Computed values

AgCo2In4Ti4 [P2/m, no. 10] was studied in PBEsol, where its V/N equals 17.1 Å^3/atom. Within PET-OMat-S (machine-learned potential), B2Ga5InSb8 [R3m, no. 160] (remark: without LO-TO splitting) is found to have an ω_max(Γ) of 517 cm⁻¹. Within PBEsol, BaSrMgLaTe4 [P2/m] is found to have a calculated energy band gap of 0.00 eV. Cl2CrF [Immm, no. 71] was studied in vdW-DF-C09, where its lowest optical phonon frequency at Γ (imaginary shown as negative) equals 133.3 cm⁻¹. Al5Sc6Zn [Cmmm, no. 65] was studied in r2SCAN, where its cell length a equals 4.752 Å, its lattice constant b equals 14.27 Å, its c equals 6.765 Å, its mass density equals 3.402 g/cm^3 and its mean nearest-neighbour (NN) spacing equals 2.900 Å. Measurements on unstrained LaCrO3 (perovskite, Pnma) find an ordered moment of 2.8 μB (for Cr). Within PBEsol, rhombohedral perovskite lanthanum chromium oxide ((10-10) plane strained biaxially by +3%, remaining dimensions unchanged) is found to have a largest on-site spin moment of 2.604 μB, an E_strain of 22.88 meV/atom and a mean biaxial stress (tension positive) of 10.76 GPa. Ca4GeNi4Si3 [R3, no. 146] (using the Ca4Pt4Si3Ge cell parameters) was studied in LDA, where its DOS near EF (about ±0.4 eV) equals 0.418 states/eV per atom. Ag2CuSbTe4 [I-4, no. 82] was studied in PBEsol, where its V/N equals 30.2 Å^3/atom. Pt5Sn2 [P4/mmm, no. 123] was studied in SG4 (remark: without LO-TO splitting), where its ω_max(Γ) equals 213 cm⁻¹. Within PBEsol, AlNb2Ru4Ti [R-3m, no. 166] ((0001) in-plane biaxial strain of -1%) is found to have a V/N of 14.4 Å^3/atom. Within SevenNet-l3i5 (machine-learned potential), W2Ir3Pt3 [P-6m2] is found to have a V/N of 15.2 Å^3/atom. CuPdSrZn [R3m, no. 160] was studied in HSE06, where its V/N equals 22.0 Å^3/atom.